Calculated properties

compound; symmetry; case; method; result
AlF3; -; Al recoil, α-AlF3 structure, struck atom bonded to 6 F, 176-atom cell, T = 0 K, recoil along [0.3 0.7 -1 0.59] (four-index hexagonal axes), 9° off the nearest bond vector, passing 0.3 Å from the F atom 1.8 Å ahead, one 67.5 eV recoil run; r2SCAN molecular dynamics; "PKA displacement at t = 36.02 fs 2.44 Å; PKA displacement at t = 53.93 fs 3.06 Å; PKA displacement at t = 82.53 fs 3.25 Å; PKA displacement at t = 120.96 fs 3.10 Å; PKA displacement at t = 179.78 fs 2.24 Å; PKA displacement at t = 271.32 fs 0.13 Å"
WS2; -; S recoil, 2H phase, CN = 3 (W), 150-atom supercell, T = 0 K, r2SCAN+rVV10 lattice parameters, v₀ ∥ [0.8 -1 0.2 -0.14], 60° from a bond axis, miss distance 1.4 Å to the S atom 2.8 Å ahead, single MD trajectory, 14.3 eV PKA; r2SCAN molecular dynamics; "PKA displacement at t = 40.05 fs 2.75 Å; PKA displacement at t = 58.88 fs 3.60 Å; PKA displacement at t = 90.58 fs 4.14 Å; PKA displacement at t = 130.73 fs 4.46 Å; PKA displacement at t = 197.23 fs 5.77 Å; PKA displacement at t = 296.9 fs 5.22 Å"
BN; F-43m, No. 216; N recoil, primary knock-on atom with 4 bonds to B, initial kinetic energy 32.6 eV, directed along [-0.08 -1 -0.75], 33° from head-on with a bonded neighbor, aimed 0.4 Å wide of the N atom 2.5 Å ahead, one 184-atom simulation at 0 K; r2SCAN molecular dynamics; "PKA displacement at t = 27.34 fs 2.48 Å; PKA displacement at t = 39.51 fs 2.68 Å; PKA displacement at t = 57.96 fs 2.24 Å; PKA displacement at t = 88.26 fs 1.96 Å; PKA displacement at t = 130.58 fs 2.32 Å"